{"compound": "amorphous Si3N4 with 4.3 NH2 and 4.3 NH per nm²", "system": "reaction NH2* + iPrOH → OiPr* + NH3 (iPrOH = isopropanol), 1.16 nm² cell", "method": "r²SCAN+rVV10", "remark": "this method missed its lab check on barriers; its edge-sharing tetrahedra may be unusually reactive; one patch of a glass that a learned potential made; the slab has a lower form", "activation energy from the adsorbed state [eV]": 1.63, "ETS relative to the separated reactants [eV]": 0.71}
{"compound": "otherwise bare Ge(001)-(2×1)", "system": "reaction SiH2Cl* → SiH2* + Cl* (decomposition of an adsorbed fragment; the group's Cl moves to a surface Ge atom that is bonded to its site, and its Si atom bonds to a surface Ge atom that is bonded to its site) at neighbouring atoms of two dimers in one row (Ge-SiH2Cl and Ge-Cl), A = 2.56 nm² per surface cell", "method": "r²SCAN+rVV10", "remark": "this method missed its lab check on barriers", "forward activation energy [eV]": 0.70, "activation energy of the reverse reaction [eV]": 0.49}
{"compound": "otherwise H-covered Si(001)-2×1", "system": "reaction SiH3CH3(g) → SiH3* + CH3* (dissociative adsorption) at the two atoms of one dimer (bare Si and bare Si), 2.36 nm² cell", "method": "HSE06-D3(BJ)//r²SCAN+rVV10 with a ωB97M-V cluster correction", "remark": "r2SCAN+rVV10 missed its lab check on barriers", "activation barrier relative to the adsorbed state [eV]": 1.41, "ETS relative to separated reactants [eV]": 0.85, "activation energy of the reverse reaction [eV]": 3.27, "overall energy barrier (largest rise from any state to a later one) [eV]": 1.41}
{"compound": "amorphous SiO₂ with 4.1 OH per 100 Å² of surface", "system": "reaction O-H* + Ru(chd)(CO)3 → O-Ru(CO)3(chd·H)* (Ru(chd)(CO)3 = tricarbonyl(1,3-cyclohexadiene)ruthenium), A = 1.45 nm² per cell", "method": "optB88-vdW//r²SCAN+rVV10", "remark": "r2SCAN+rVV10 missed its lab check on barriers; an approximate top, which may be no true saddle; one patch of a glass that a learned potential made; the slab has a lower form", "activation energy from the adsorbed state [eV]": 0.82, "ETS relative to the separated reactants [eV]": -0.35}
{"compound": "clean copper (111) surface", "system": "reaction Si(nPr)Cl3 → SiC3H7Cl2* + Cl* (Si(nPr)Cl3 = trichloro(propyl)silane), A = 0.88 nm² per cell", "method": "optB88-vdW//r²SCAN+rVV10", "remark": "r2SCAN+rVV10 missed its lab check on barriers", "activation energy from the adsorbed state [eV]": 1.06, "ETS relative to the separated reactants [eV]": 0.31}
{"compound": "otherwise H-covered Si(001)-2×1, with its top three layers of Ge", "system": "reaction Cl* + H* → HCl(g) (recombinative desorption) at neighbouring atoms of two dimers in one row (Ge-Cl and Ge-H), A = 2.36 nm² per surface cell", "method": "HSE06-D3(BJ)//r²SCAN+rVV10", "remark": "r2SCAN+rVV10 missed its lab check on barriers; its electronic state is in doubt; the saddle may be that of another motion", "forward activation energy [eV]": 2.63, "reverse barrier from the adsorbed products [eV]": 0.06, "Ea,overall incl. desorption (largest energy increase from any state to a later one) [eV]": 2.63}
{"compound": "clean tungsten (110) surface", "system": "reaction SiMe3(NEt2) → C7H18NSi* + H* (by C-H scission; SiMe3(NEt2) = (diethylamino)trimethylsilane), A = 1.13 nm² per cell", "method": "optB88-vdW//r²SCAN+rVV10", "remark": "r2SCAN+rVV10 missed its lab check on barriers", "activation energy from the adsorbed state [eV]": 0.52, "ETS relative to the separated reactants [eV]": -0.43}
{"compound": "amorphous Al₂O₃ surface with 7.2 OH groups per nm² after chemisorption of Mo(C₆H₆)₂ as Mo(C₆H₆)* with elimination of C₆H₆", "system": "reaction Mo(C6H6)* + H2 → MoH(C6H6)* + H* (with that H on an atom that held the fragment), A = 1.11 nm² per cell", "method": "HSE06-D3(BJ)//r²SCAN+rVV10", "remark": "not checked against measurements; a lower path may exist; one patch of a glass that a learned potential made; the precursor's own reaction is doubtful; the saddle may be that of another motion; the slab has a lower form", "activation energy from the adsorbed state [eV]": 2.15, "ETS relative to the separated reactants [eV]": 1.75}